DFT results

willemite-II silicon nitride, neutral native N interstitial (N(i)), 28-atom simulation cell, N-rich chemical potentials
functional: DFT-PBE
remark: doubtful: it includes the strain energy of another functional's geometry
formation energy E_f: 4.99 eV

B1 tantalum carbide, neutral native C interstitial (C(i)), 32-atom simulation cell, Ta-rich chemical potentials
functional: PET-OMAD-S (machine-learned potential)
formation energy E_f: 6.45 eV

rhombohedral LiSbS3 in R3c, No. 161
functional: DFT-PBEsol
cell parameter a: 6.344 Å
unit cell dimension c: 17.01 Å

(11-20) rhombohedral intermetallic CuAl7 surface in R-3m, No. 166, 4.3 Å thin film
functional: DFT-PBE
surface energy σ: 1.00 J/m^2